{"formula": "Cu3Au-type MnNi3", "case": "gallium substituting for nickel, 1-in-24 replacement", "xc": "SevenNet-0 (machine-learned potential)", "substitutional energy [eV]": -0.4}
{"formula": "BaCaS2", "sg": "P63/mmc", "case": "sodium substituting for calcium, 1-in-8 replacement", "xc": "MACE-MPA-0 (machine-learned potential)", "substitutional energy [eV]": 2.4}
{"formula": "Se3Y4Zn", "sg": "Pm-3m", "case": "mercury substituting for zinc, 1-in-4 replacement", "xc": "DFT (PBEsol)", "remark": "doubtful", "substitutional energy [eV]": -0.5}
{"formula": "Al4IrSi2Y", "sg": "P4/mmm", "case": "palladium substituting for iridium, 1-in-4 replacement", "xc": "HSE06 hybrid DFT", "remark": "doubtful: it includes the strain energy of another functional's geometry", "substitutional energy [eV]": 1.0}
{"formula": "3R-AlCuO2", "case": "titanium substituting for aluminum, 1-in-16 replacement", "xc": "r2SCAN meta-GGA", "remark": "doubtful: the run may have ended in a false, metastable or unconverged electronic or spin state", "substitutional energy [eV]": 1.4}
{"formula": "B20 CoSi", "sg": "P213", "case": "Cu substituting for Si, 1 in 16", "xc": "r2SCAN+rVV10", "substitutional energy [eV]": 1.7}
{"formula": "BaO8Si2U", "sg": "Cmcm", "case": "antimony substituting for silicon, 1-in-4 replacement", "xc": "MACE-MPA-0 (machine-learned potential)", "substitutional energy [eV]": 5.9}
{"formula": "C2P2TiV3", "sg": "P3m1", "case": "sulfur substituting for phosphorus (next to 3 Ti and 3 V), 1-in-8 replacement", "xc": "DFT (PBEsol)", "substitutional energy [eV]": -0.5}
{"formula": "Ba2IrO6Sc", "sg": "Fm-3m", "case": "sulfur substituting for oxygen, 1-in-18 replacement", "xc": "r2SCAN meta-GGA", "substitutional energy [eV]": 3.5}
{"formula": "HfO8SiSn2", "sg": "I-4m2", "case": "germanium substituting for silicon, 1-in-4 replacement", "xc": "PET-OMat-S (machine-learned potential)", "substitutional energy [eV]": 3.2}
{"formula": "B2Cd2O5", "sg": "P-1", "case": "zinc substituting for boron (site 1 of 2), 1-in-8 replacement", "xc": "DFT (PBEsol)", "substitutional energy [eV]": 5.3}
{"formula": "TaNb2VN4", "sg": "P-6m2", "case": "Ti substituting for V, 1 in 4", "xc": "r2SCAN+rVV10", "substitutional energy [eV]": -0.9}
{"formula": "CaIn5Pt", "sg": "P4/mmm", "case": "cadmium substituting for indium (11-fold site), 1-in-20 replacement", "xc": "r2SCAN meta-GGA", "substitutional energy [eV]": 0.1}
{"formula": "alpha-RbN3", "sg": "I4/mcm", "case": "Ra substituting for Rb, 1 in 8", "xc": "DFT (PBEsol)", "substitutional energy [eV]": 0.7}
{"formula": "Al3Ru2", "sg": "I4/mmm", "case": "nickel substituting for aluminum (next to 9 Al and 5 Ru), 1-in-27 replacement", "xc": "vdW-DF-cx", "remark": "doubtful: it includes the strain energy of another functional's geometry", "substitutional energy [eV]": 1.5}
{"formula": "FeMoTi6", "sg": "I4/mmm", "case": "tantalum substituting for molybdenum, 1-in-4 replacement", "xc": "r2SCAN meta-GGA", "substitutional energy [eV]": 1.1}
{"formula": "AsHfPZr", "sg": "P-3m1", "case": "titanium substituting for hafnium, 1-in-8 replacement", "xc": "PET-OMAD-S (machine-learned potential)", "substitutional energy [eV]": 0.3}
{"formula": "Cu2S5Sb2", "case": "titanium substituting for antimony in a sheet, 1-in-8 replacement", "xc": "r2SCAN meta-GGA", "remark": "doubtful: the cells may differ in a second way, such as a distortion that only some of them made, so their differences needn't come from the stated change", "substitutional energy [eV]": -4.0}
{"formula": "YRh3B2", "sg": "P6/mmm", "case": "N substituting for B, 1 in 12", "xc": "DFT (PBEsol)", "substitutional energy [eV]": 2.2}
{"formula": "C40 Si2Ta", "case": "lanthanum substituting for tantalum, 1-in-18 replacement", "xc": "SG4", "remark": "doubtful: it includes the strain energy of another functional's geometry", "substitutional energy [eV]": 3.7}
{"formula": "β-O4SiSr2", "case": "magnesium substituting for silicon, 1-in-4 replacement", "xc": "SevenNet-0 (machine-learned potential)", "substitutional energy [eV]": 6.8}
{"formula": "Ruddlesden-Popper Ba2O4Sn", "sg": "I4/mmm", "case": "palladium substituting for tin, 1-in-5 replacement", "xc": "MACE-MPA-0 (machine-learned potential)", "substitutional energy [eV]": 4.3}
{"formula": "Sc6IrTe2", "sg": "P31m", "case": "Sn substituting for Ir, 1 in 6", "xc": "DFT (PBEsol)", "substitutional energy [eV]": 0.6}
{"formula": "Ge4Rh", "sg": "P3121", "case": "aluminum substituting for germanium (site 1 of 3), 1-in-24 replacement", "xc": "r2SCAN+SOC", "remark": "doubtful: it includes the strain energy of another functional's geometry", "substitutional energy [eV]": -0.7}
{"formula": "MoSe2Te2V", "sg": "P3m1", "case": "tantalum substituting for vanadium, 1-in-4 replacement", "xc": "PET-OMat-S (machine-learned potential)", "remark": "doubtful: it includes the strain energy of another functional's geometry", "substitutional energy [eV]": -0.1}
{"formula": "TiPdAu6", "sg": "C2/m", "case": "Zn substituting for Pd, 1 in 4", "xc": "DFT (PBEsol)", "substitutional energy [eV]": -0.2}
{"formula": "B4Ba2Pd5", "sg": "C2/m", "case": "aluminum substituting for boron (9-fold site), 1-in-12 replacement", "xc": "PET-OMat-S (machine-learned potential)", "substitutional energy [eV]": 0.4}
{"formula": "Sr6TaO8", "sg": "Fm-3m", "case": "Ca substituting for Sr, 1 in 12", "xc": "r2SCAN meta-GGA", "substitutional energy [eV]": -0.1}
{"formula": "AlAs2Ga3Sb2", "sg": "Pm", "case": "lead substituting for gallium (site 3 of 3), 1-in-12 replacement", "xc": "DFT-LDA", "remark": "doubtful: it includes the strain energy of another functional's geometry", "substitutional energy [eV]": 1.4}
{"formula": "HfZr2TiN4", "sg": "P4mm", "case": "Nb substituting for Zr (site 1 of 2), 1 in 8", "xc": "HSE06 hybrid DFT", "substitutional energy [eV]": 1.3}
{"formula": "CuTi3", "sg": "Pm-3m", "case": "tantalum substituting for titanium, 1-in-24 replacement", "xc": "PET-OMat-S (machine-learned potential)", "substitutional energy [eV]": 0.1}
{"formula": "Hg2Mo2O7", "sg": "P-1", "case": "tantalum substituting for molybdenum (site 1 of 2), 1-in-8 replacement", "xc": "HSE06 hybrid DFT", "substitutional energy [eV]": -0.8}